Computed values

compound; space group; system; functional; remark; result
Cd2PI; R3m; (11-20) surface, 6.5 Å film; LDA; -; E_vac − E_VBM 5.57 eV
(111) L12 Fe3Pt surface; Pm-3m, No. 221; 4.2 Å slab; LDA (VWN); doubtful: it includes the strain energy of another functional's geometry; surface energy σ 2.49 J/m^2
(100) orthorhombic strontium chloride surface; Pnnm, No. 58; 9.9 Å slab; r²SCAN; -; E_vac − E_VBM 7.77 eV
(100) orthorhombic N2 Ti1 Zr1 surface; Pmmn, No. 59; 9.3 Å slab; PBEsol; -; electronic density of states near the Fermi level (within about 0.2 eV) 0.455 states/eV per atom
rhombohedral titanium cobalt antimonide; R3m, No. 160; neutral Co antisite on the Ti site (Co_Ti), (111) biaxial strain ε = -2% (indexed on the ordered crystal's axes), 24 atoms per cell; r²SCAN; -; highest spin moment of any atom 2.323 Bohr magnetons
monoclinic Hf1 N4 Ti3; C2/m, No. 12; -; PBE; -; electronic density of states near the Fermi level (within about 0.2 eV) 0.422 states/eV per atom
CaCo2As2; I4/mmm; -; r2SCAN+rVV10; doubtful: the average over energy may be far from the value at the Fermi level itself, and can even change the other way; spin polarisation near the Fermi level 2.82 %
(11-20) rhombohedral Al1 N4 Sc3 surface; R-3m, No. 166; 7.8 Å slab; PBE; doubtful: it includes the strain energy of another functional's geometry; surface energy σ 2.66 J/m^2